Calculated properties

With HSE06, we obtain for rhombohedral Mg₂InSbO₆ in #146 (+2% uniaxial strain along [0001]) a mean transverse strain of -0.466 %.

With MN15, we obtain for rhombohedral CsCrTe₂ in #160 (at 2 GPa) a net magnetic moment of 0.75 μB/atom.